Compound	System	Functional	Net spin moment of the cell [μB]	Largest spin moment on one atom [μB]	Largest orbital moment on one atom, in size [μB]
gamma-nickel orthosilicate	Pt at the Ni position (Pt_Ni), 1-in-8 replacement	PBEsol+SOC	13.91	1.555	0.147